formula, system, method, remark, passivation reaction energy (negative if exothermic) exchanging atoms with F2 molecules (Fermi level at mid-gap of amorphous InGaZnO4) [eV], "passivation reaction energy (negative if exothermic) from HF, releasing 1/2 H2 (Fermi level at mid-gap of amorphous InGaZnO4) [eV]"
an O vacancy with added F near the interface of amorphous SiO2 on amorphous InGaZnO4 (model 2), 0.5 Å into the amorphous SiO2 from interface 2, DFT (r2SCAN), one site in one model; includes a wider rearrangement of the stack; not checked against measurements, -4.58, -1.76